- orthorhombic GaSCl (space group No. 38), +1.5% biaxial strain parallel to (001), zero out-of-plane strain: r2SCAN+D3(BJ) effective mass of electrons 0.32 m_0
- monoclinic C2H4P4 (space group No. 9): r2SCAN+D3(BJ) effective mass of electrons 1.45 m_0
- C9H6CrO3 (space group P21/m), at 2 GPa: HSE06+D3 effective mass of electrons 2.18 m_0
- triclinic Na2CuAsO4 (space group No. 1): PBEsol effective mass of electrons 0.56 m_0
- cubic KVN2 (space group No. 227): SCAN+rVV10 effective mass of electrons 0.25 m_0
- orthorhombic Mg3MoN4 (space group No. 31), -0.75% equibiaxial strain in (010): MS-B86bl (remark: doubtful) effective mass of electrons 2.04 m_0
- orthorhombic Sr2Ca2SiGe (space group No. 74), -1.5% equibiaxial strain in (001): WC (remark: doubtful: the gap is so narrow that the bands may be inverted) effective mass of electrons 0.37 m_0
- tetragonal ordered In0.5Al0.5N (space group No. 115), at 2 GPa: PBEsol effective mass of electrons 0.16 m_0
- C6Cl4S4 (space group P21/c): HSE06+D3(BJ) effective mass of electrons 1.34 m_0
- monoclinic SrPb2SnTe3S (space group No. 6), uniaxial strain ∥ [100]: +2%, transverse dimensions constant: LAK effective mass of electrons 0.34 m_0
- brookite TiO2 (space group Pbca), +6.75% shear strain between [010] and [001]: SCAN effective mass of electrons 1.95 m_0; vs experimental value: unstrained TiO2 (anatase, I41/amd): electron mass 1 m_e (approximate)
- triclinic C5H4N2O3S2 (space group No. 2), -1.2% equibiaxial strain in (001): HSE06+D3(BJ) effective mass of electrons 2.22 m_0
- rhombohedral CsSbSeTe (space group No. 160): HSE06 effective mass of electrons 0.17 m_0
- tetragonal BaSnZrTiO6 (space group No. 99), -0.75% equibiaxial strain in (001): r2SCAN effective mass of electrons 0.88 m_0
- trigonal SnZn5Te6 (space group No. 156): PBEsol effective mass of electrons 0.62 m_0
- wolframite-type magnesium tungstate, -1.5% [010] uniaxial strain: HSE06 effective mass of electrons 2.51 m_0